formula & space group & method & rigidity modulus [GPa] & elastic modulus (E) [GPa] \\
\hline
Hf-Ga-Pb compound Hf$_6$GaPb & Fm$\bar{3}$m & r2SCAN meta-GGA & 54.1 & 140 \\